DFT-HSE06 run on La3AgSnS7 (P63) finished: calculated largest spacing between adjacent energy levels near the Fermi level = 2.967 eV, calculated ε(lowest unoccupied) − ε(highest occupied) = 2.967 eV
BLYP run on Au3Sn2Sb2 (110) (C2/m), d_slab = 4.0 Å (remark: doubtful: it includes the strain energy of another functional's geometry) finished: E_surf = 0.2 J/m2
DFT-PBEsol run on AuAl8 (100) (I4/mmm), d_slab = 8.5 Å finished: average nearest-neighbor distance ⟨d_NN⟩ = 2.755 Å, distance between the top and bottom atomic planes of the slab = 6.921 Å, minimum nearest-neighbour distance = 2.721 Å
DFT-PBEsol run on D1a WNi4 (101), d_slab = 9.0 Å finished: electronic DOS in a window of about ±0.2 eV centered on the Fermi energy = 0.924 states/eV per atom
MACE-MPA-0 (machine-learned potential) run on TiNi3Al6 (Amm2) finished: compression modulus = 126 GPa
DFT-PBEsol run on Co3Ga, (100) film, about 7 Å thick, with In for the outermost Ga finished: average nearest-neighbor distance ⟨d_NN⟩ = 2.406 Å, thickness between the outermost atoms = 6.389 Å, distance from a substituted site to the nearest host atom in the film = 2.669 Å
HSE06+D3(BJ) run on Ag2RhCl6 (R-3) finished: calculated bandgap energy = 0.0 eV
PET-OMat-S+D3(BJ) (machine-learned potential) run on BaHBr2 (P2/m), Eu dopant on a Ba site (10-fold site), substitution level 1/8 finished: ΔE_sub = 0.6 eV
HISS run on FeSbSe (100) (P21/c), d_slab = 11.3 Å finished: calculated bandgap energy = 1.3 eV
r2SCAN+D3(BJ) run on Hf3TiBi4 (Pmmn) finished: a = 5.232 Å, length of lattice vector b = 10.42 Å, lattice constant c = 7.640 Å, density = 11.31 g/cm3, average nearest-neighbor distance ⟨d_NN⟩ = 2.970 Å, average interlayer spacing = 7.640 Å
r2SCAN+D3(BJ)+SOC run on SrPtGe (001) (P213), d_slab = 6.6 Å finished: electronic DOS in a window of about ±0.2 eV centered on the Fermi energy = 0.456 states/eV per atom
optB88-vdW run on YScAgCu, (110) film, thickness t ≈ 10 Å finished: electronic DOS in a window of about ±0.2 eV centered on the Fermi energy = 0.967 states/eV per atom
DFT-HSE06 run on Ba2P (Cmce), Cs dopant on a Ba site, substitution level 1/16 finished: electronic DOS in a window of about ±0.4 eV centered on the Fermi energy = 0.424 states/eV per atom
DFT-r2SCAN run on MnAu2Al (P4/mmm) (remark: not the ground state) finished: a = 4.439 Å, lattice constant c = 3.296 Å
DFT-PBEsol run on Zr2VCu3 (R-3m) finished: E_f = 0.0 eV per atom
QSGW run on B4As3P (P-43m) finished: median energy of optical transitions = 6.632 eV